Calculated properties

B11 TiAg, indium substituting for silver, 1/16 substitution / HSE06 / N(E) within ~0.4 eV of EF 0.358 states/eV per atom
(112̄0)-oriented CdHgSeTe surface in R3m, rhombohedral, 6.7 Å thick film / LDA / calculated VBM–CBM gap 0.9 eV
BaPdGeSi2 in I4mm, neutral Pd-on-Si antisite, 45-atom cell / r2SCAN-L / N(E) within ~0.4 eV of EF 0.359 states/eV per atom
TaNbNi₂Si₂ in Pmn2₁, orthorhombic / r2SCAN / N(E) within ~0.4 eV of EF 0.562 states/eV per atom / G_VRH 106.1 GPa / Hill-averaged Young's modulus 275.9 GPa / E_mix (ref. NbNiSi and TaNiSi, both Pnma) -0.915 meV per atom / Poisson's ratio (Voigt–Reuss–Hill average) 0.300 / longitudinal acoustic velocity (polycrystalline average) 6.317 km s⁻¹